DFT results

formula & system & theory & isotropic ¹⁴N hyperfine coupling a [MHz] & axial ¹⁴N hyperfine coupling b (A∥ = a + 2b) [MHz] & quadrupole coupling eQVzz/h of ¹⁴N [MHz] & net spin on the atom (in its Voronoi cell) [electrons] \\
\hline
aluminum nitride & boron–nitrogen complex (B_Al–N_i), charge +2, spin 1/2, about Cs symmetry, nucleus: N with 1 B at 1.47 Å and 3 Al at 1.91 to 2.05 Å, 2.38 Å from the atom with the most spin, mean of 2 alike & DD-PBE0 on HSE06 geometries & 5.60 & 1.73 & -1.49 & 0.029 \\